Computed values

Within N12, triclinic Mo2VZrN4 [P-1] (remark: doubtful: the cells may differ in a second way, such as a distortion that only some of them made, so their differences needn't come from the stated change) is found to have a density of states within about 0.4 eV of the Fermi energy of 0.404 states/eV per atom.